Simulation summary

At the hybrid DFT (HSE06) level, tetragonal RbSbTeZn$_2$ (I4mm) shows an energy of formation of -0.55 eV/atom.
According to a learned potential, Reuss's bound at 300 K, on a structure that the potential relaxed and DFT didn't, hexagonal NSi$_3$Zr$_5$ (P6$_3$/mcm) has a Reuss bulk modulus at 300 K by a learned potential of 157.7 GPa.
According to DFT (r2SCAN), monoclinic O$_6$PbTeW (Cm) has an electronic permittivity of 4.87, a lowest optical vibration at Γ of 48 cm⁻¹ and a highest vibration at Γ, with the longitudinal shift of 870 cm⁻¹.
At the r2SCAN+rVV10 level, SnBaAg$_{2}$Se$_{4}$ (I222, No. 23) shows a density of 5.89 g/cm³, an energy above competing phases of -26 meV/atom and a cohesive energy of 3.72 eV/atom. In the lab, it shows a density of 5.88 g/cm³ (orthorhombic, calculated from X-ray cell).
At the r2SCAN+rVV10, for one domain at 0 K level, rhombohedral BaHIS (R3m) shows a size of the longitudinal piezoelectric coefficient d along c of 0.8 pC/N.
At the DFT (r2SCAN) level, Sc$_{2}$NaBF$_{2}$ (P$\bar{3}$m1, No. 164) shows a density of 3.21 g/cm³ and a cohesive energy of 4.83 eV/atom.
According to r2SCAN+rVV10, orthorhombic nickel tantalum telluride NiTaTe$_5$ (Cmcm) has a volume of 26.7 Å³/atom.
According to r2SCAN+rVV10, rhombohedral scandium hafnium iodide ScHfI$_6$ (R3) has an energy of formation of -1.16 eV/atom.
According to r2SCAN with spin-orbit coupling, Be3As2 (I-42d) has a band gap with spin-orbit coupling in r2SCAN of 0.85 eV.
At the r2SCAN+rVV10 with independent particles and HSE06's gap level, elpasolite Cs$_{2}$NaScCl$_{6}$ shows an electronic permittivity by independent particles of 2.93, a Abbe number of 39.3, a spread of the onset of absorption between polarisations of 0.00 eV and an absorption coefficient at 589 nm of 0.00 per μm.
At the DD-r2SCANH with spin-orbit coupling level, monoclinic yttrium bismuth aluminum selenide YBiAl$_2$Se$_6$ (Pm) shows an excess of the least direct gap over the band gap by DD-r2SCANH of 0.23 eV.
At the DFT-PBEsol level, tetragonal Na$_2$SnBi intermetallic (P4/mmm) shows a density of 5.81 g/cm³ and a states at Fermi level of 0.43 per eV per atom.
At the DFT (r2SCAN) level, monoclinic HfI$_4$Li$_4$Te$_2$ (P2/m) shows an energy of formation of -1.19 eV/atom.
According to r2SCAN+rVV10, monoclinic Ba$_3$GeO$_9$Si$_2$ (C2/c) has a net moment of 0.00 μB/atom.
According to DFT (r2SCAN), trigonal calcium iridium hydride Ca$_2$IrH$_6$ (P$\bar{3}$m1) has a density of 4.79 g/cm³, a cohesive energy of 3.39 eV/atom and a states at Fermi level of 0.23 per eV per atom.
At the DFT (r2SCAN) level, AgYS2 (Fd-3m) shows a net moment of 0.00 μB/atom.
At the optB86b-vdW level, In4AlF7 (I-4) shows a net moment of 0.00 μB/atom.
According to hybrid DFT (HSE06), rhombohedral B$_2$Mg$_2$O$_4$Ti$_3$ (R$\bar{3}$m) has a net moment of 0.00 μB/atom.
According to r2SCAN+rVV10, for the best-conducting or the mean polarisation, rhombohedral sodium calcium tantalum nitride NaCaTa$_2$N$_4$ (R$\bar{3}$m) has an energy of the lowest plasmon for the best-conducting or the mean polarisation of 1.41 eV.
According to G0W0 with the Wannier-Mott model (from r2SCAN), rhombohedral GaPSi$_2$ (R3m) has an energy of the lowest direct exciton by G0W0 and the Bethe-Salpeter equation of 2.11 eV.
At the DFT (r2SCAN) level, monoclinic GeO$_3$Sn (C2/m) shows a mean electron mass of 0.78 m_e.
According to PBEsol, at 300 K with vibrations, half-Heusler GaLiSn has a volume at 300 K with vibrations by PBEsol of 21.89 Å³ per atom.
At the DFT (r2SCAN) level, Zr2NiPt5 (P4/mmm) shows a phonon-limited resistivity at 300 K along the best direction in r2SCAN of 12.64 μΩ cm, a ratio of the highest to the lowest resistivity by direction in r2SCAN of 1.31, a phonon-limited resistivity at 77 K by Ziman's formula in r2SCAN of 2.56 μΩ cm, a rise of the phonon-limited resistivity with temperature at 300 K in r2SCAN of 0.356 % per K, a Drude lifetime of the electrons at 300 K in r2SCAN of 71.4 fs and a plasma energy in r2SCAN of 2.13 eV.
According to DFT (r2SCAN), tetragonal Mg$_3$PdPt$_2$ intermetallic (P4/mmm) has a volume of 15.5 Å³/atom.
At the DD-RSH-CAM with spin-orbit coupling level, YGaGeO5 (Pbam) shows a calculated excess of the least direct gap over the band gap by DD-RSH-CAM of 0.04 eV.
According to DFT (r2SCAN), orthorhombic BiCaClO$_2$ (Cmcm) has a volume of 18.7 Å³/atom.
According to hybrid DFT (HSE06), orthorhombic BeClI (I2$_1$2$_1$2$_1$) has a calculated least direct gap of 5.48 eV.
At the perturbation theory (r2SCAN) level, tetragonal InO$_4$Sb (I4$_1$md) (temperature: 300, bands: hse06, carriers: holes, doping: 19) shows an electronic permittivity, as AMSET was given it of 4.3.
At the DFT (r2SCAN) level, Cs2Na3(CN2)2(N3) (Fmmm) shows a volume of 18.5 Å³/atom.
According to DFT (r2SCAN), tetragonal H$_2$KSe$_2$Tl (I4/m) has an energy of formation of -0.53 eV/atom.
According to r2SCAN+rVV10, Li2GaBi (Fm-3m) has a density of 6.16 g/cm³, an energy above competing phases of 85 meV/atom, a cohesive energy of 2.55 eV/atom and a states at Fermi level of 0.00 per eV per atom.
According to phonons alone in r2SCAN, at 300 K, VTc (Pm-3m) has a mean free path of electrons at 300 K of 24.7 nm.